Calculated properties

orthorhombic NiPdSi2(010) surface (Pmmn, #59), d_slab = 9.9 Å | DFT (PBEsol) | surface energy: 1.6 J/m²
tetragonal RuZrO4 (I4_1md, #109) | SevenNet-0 (machine-learned potential) | formation energy: -2.1 eV per atom
Sb2Ge3O9, isolated sheet | DFT (r2SCAN) | calculated widest gap near the Fermi level: 4.690 eV | calculated gap between filled and empty levels: 4.690 eV
orthorhombic AuLiO (Cmme, #67), neutral vacancy on the lithium sublattice, supercell of 24 atoms | vdW-DF-cx (remark: doubtful) | net spin moment of the cell: 0.257 μB | largest spin moment on one atom: 0.058 μB